Compound, Space group, Functional, Formation energy [eV per atom]
Ac2SnCl2, P-3m1, r²SCAN+rVV10, -1.98
TiV4Cr, P2_1/m, r²SCAN, 0.04
YPd2Cu2Ag, Imm2, r²SCAN, -0.49
KAgNiCl6, P312, r²SCAN+U+rVV10, -0.96
Sr2ZnSe3, Pnma, r²SCAN+rVV10, -1.83
Ba4InPu3O12, P-1, r²SCAN+U, -3.12
MgV3(SO4)6, P1, r²SCAN+U, -1.89
Ca3Au2Al7, R-3m, r²SCAN, -0.48
C11H9F2N3O2, P2_1, r²SCAN+rVV10, -0.27
orthorhombic gadolinium indate, -, r²SCAN, -2.77
Ir2Cu3Zn3, Pmmm, r²SCAN, -0.17
Sc3TiZn4, P4/mmm, r²SCAN, -0.35